DFT results

Formula & Symmetry & Case & Functional & Result \\
\hline
strontium vanadium oxide Sr5V3O13 & P-3, trigonal & - & DFT (r2SCAN) & density 4.16 g/cm^3; decomposition energy ΔEd (compound minus competing phases) -4 meV/atom; E_coh 5.91 eV per atom \\
BeAg2SiTe4 & I-4, tetragonal & temperature: 300 & Boltzmann equation in r²SCAN & κl,avg (300 K, phonon BTE, r2SCAN) 1.59 W m-1 K-1; lowest principal lattice thermal conductivity at room temperature from the phonon Boltzmann equation with r2SCAN force constants 1.44 W m-1 K-1; κph anisotropy ratio (max/min, 300 K, r2SCAN-BTE) 1.16; mean relative spectral width of the phonon modes at room temperature from Boltzmann transport theory at the r²SCAN level 2.75 %; proportion of κL due to wave-like phonon tunnelling at room temperature (Boltzmann equation, r2SCAN) 5.79 % \\
W3BS8 & Pmc21, orthorhombic & - & r²SCAN+rVV10 & bulk modulus K 35 GPa \\
zinc gold gallium telluride Zn2AuGaTe4 & I-42m, tetragonal & temperature: 300 & Boltzmann equation in r²SCAN & κl,avg (300 K, phonon BTE, r2SCAN) 1.47 W m-1 K-1; lowest principal lattice thermal conductivity at room temperature from the phonon Boltzmann equation with r2SCAN force constants 1.25 W m-1 K-1; κph anisotropy ratio (max/min, 300 K, r2SCAN-BTE) 1.26; mean relative spectral width of the phonon modes at room temperature from Boltzmann transport theory at the r²SCAN level 3.57 %; proportion of κL due to wave-like phonon tunnelling at room temperature (Boltzmann equation, r2SCAN) 6.50 % \\
Mn2CoB2 & Cmmm & - & DFT (r2SCAN) & formation enthalpy -0.4 eV per atom \\
zinc zirconium tungsten oxide ZnZr2WO8 & P-1, triclinic & - & DFT (r2SCAN) & net spin moment 0.0 μB per atom \\
niobium copper boride Nb3CuB3 & Cmcm, orthorhombic & (001) facet & DFT (r2SCAN) & WF 4.3 eV \\
AuZnCuSiTe4 & I-4, tetragonal & temperature: 600, bands: hse06, carriers: holes, doping: 19 & r²SCAN's bands fitted to HSE06's (with spin-orbit coupling) & energy gap Eg of the band structure used, at the HSE06+SOC level 0.92 eV \\
rubidium potassium oxide Rb2K4O & I4/mmm, tetragonal & - & DFT (r2SCAN) & cell volume per atom 60 Å3/atom \\
lanthanum iron iridium antimonide LaFe3IrSb12 & R-3, rhombohedral & (13-41) facet, spin-restricted & DFT (r2SCAN) & surface energy γ 1.2 J m⁻² \\
cobalt aluminum oxide CoAl3O6 & R3, rhombohedral & - & DD-r²SCANH & difference between the lowest direct and fundamental band gaps (E_dir − Eg) in DD-r2SCANH 0.04 eV \\
bismuth rhodium selenide BiRhSe & Pbca, orthorhombic & - & r²SCAN+rVV10 & calculated band gap 0.4 eV \\